At the r2SCAN on HSE06 geometries level, vanadium (V, which isn't a vacancy) on Si's site next to a vacancy of C in 4H-SiC (P63mc) (4H polytype, charge -2, spin 1/2, on the hexagonal site of C and the quasi-cubic site of Si, about Cs symmetry, nucleus: V with 3 C at 2.12 to 2.26 Å and 3 Si at 2.49 to 2.59 Å, part of the defect and with the most spin) (remark: transition-metal guests' couplings missed their lab check; the orbital term is left out, and may be large) shows an isotropic part of the ⁵¹V A tensor of -30.3 MHz and an A_dip(⁵¹V) (A∥ = A_iso + 2A_dip) of -62.7 MHz.